First-principles data

- Mg4CaSi3 (No. 123): r2SCAN calcium electric field gradient (V_zz) 0.52 ×10²¹ V/m², EFG asymmetry parameter η at the Ca site 0.00, magnitude of e²qQ/h at the Ca site 0.514 MHz, highest-frequency Ca NQR line 0.110 MHz, magnesium electric field gradient (V_zz) -0.13 ×10²¹ V/m², EFG asymmetry parameter η at the Mg site 0.62
- AuPd9Ta2 (No. 123): r2SCAN tantalum electric field gradient (V_zz) -0.92 ×10²¹ V/m², EFG asymmetry parameter η at the Ta site 0.00, magnitude of e²qQ/h at the Ta site 70.6 MHz, highest-frequency Ta NQR line 15.1 MHz